Calculated properties

Mg(OH)2·H2O (Cm)
functional: HSE06
computed direct gap Eg^dir: 5.76 eV

RbCaAlF6 (F-43m)
functional: r2SCAN0
net magnetic moment μ: 0.00 μB per atom

ScZr2Sb (P4_2/mmc, No. 131), (001)-oriented surface
functional: r2SCAN
surface energy per unit area: 1.34 J/m²

BaCdH4 (Cc, No. 9)
functional: r2SCAN
net magnetic moment μ: 0.00 μB per atom

VCrB2 (Amm2)
functional: r2SCAN
modulus of elasticity in shear: 237 GPa
Young's modulus of elasticity: 564 GPa

Mn12F23 (Imm2, No. 44)
functional: r2SCAN+U+rVV10
maximum atomic magnetic moment μ_max: 4.25 μB
saturation magnetisation μ_0M_s: 0.23 T
energy of the lowest non-ferromagnetic order relative to the ferromagnetic state: -16 meV per magnetic atom

Ca3Si4 (P-3m1, No. 164)
functional: r2SCAN
net magnetic moment μ: 0.00 μB per atom

BaMoF6 (Fm-3m, No. 225)
functional: r2SCAN+U
remark: the magnetic order is undecided
maximum atomic magnetic moment μ_max: 1.10 μB
saturation magnetisation μ_0M_s: 0.00 T
energy of the lowest non-ferromagnetic order relative to the ferromagnetic state: 0.0 meV per magnetic atom